{"formula": "Pt2Ag4Au5", "sg": "C2/m", "xc": "r2SCAN meta-GGA", "Pt 5d partial density of states at the Fermi level per eV per Pt atom": 0.66, "Ag 4d partial density of states at the Fermi level per eV per Ag atom": 0.044, "Au 5d partial density of states at the Fermi level per eV per Au atom": 0.086}
{"formula": "AuInBi", "sg": "C2/m", "xc": "r²SCAN+rVV10", "Au 5d partial density of states at the Fermi level per eV per Au atom": 0.067, "In 5s partial density of states at the Fermi level per eV per In atom": 0.064, "In 5p partial density of states at the Fermi level per eV per In atom": 0.22, "Bi 6s partial density of states at the Fermi level per eV per Bi atom": 0.026, "Bi 6p partial density of states at the Fermi level per eV per Bi atom": 0.54}
{"formula": "monoclinic La3Pt4Ge6", "sg": "P21/m", "xc": "r2SCAN meta-GGA", "La 5d partial density of states at the Fermi level per eV per La atom": 0.44, "La 4f partial density of states at the Fermi level per eV per La atom": 0.086, "Pt 5d partial density of states at the Fermi level per eV per Pt atom": 0.21, "Ge 4s partial density of states at the Fermi level per eV per Ge atom": 0.043, "Ge 4p partial density of states at the Fermi level per eV per Ge atom": 0.30}
{"formula": "La2Rh4AgSb3", "sg": "P-4m2", "xc": "r2SCAN meta-GGA", "La 5d partial density of states at the Fermi level per eV per La atom": 0.42, "La 4f partial density of states at the Fermi level per eV per La atom": 0.064, "Rh 4d partial density of states at the Fermi level per eV per Rh atom": 0.52, "Ag 4d partial density of states at the Fermi level per eV per Ag atom": 0.054, "Sb 5s partial density of states at the Fermi level per eV per Sb atom": 0.010, "Sb 5p partial density of states at the Fermi level per eV per Sb atom": 0.28}